{"formula": "Ba3In2WO9", "sg": "P-3m1, #164", "xc": "HSE", "ΔH_f [eV per atom]": -2.38}
{"formula": "Zn7Ni8SnO16", "sg": "R-3m, #166", "xc": "HSE", "ΔH_f [eV per atom]": -1.33}
{"formula": "Ba2Si5N8", "sg": "Pmn2_1, #31", "xc": "r²SCAN", "ΔH_f [eV per atom]": -1.37}
{"formula": "Cu16Cd7SnSi8Se24S8", "sg": "Cm", "xc": "HSEsol", "ΔH_f [eV per atom]": -0.54}